r2SCAN+rVV10 with HSE06 band edges run on P63/mmc MoSe2(0001) on P-3m1 SnSe2(0001) finished: valence offset (film less substrate) = 0.846 eV, conduction offset (film less substrate) = 0.978 eV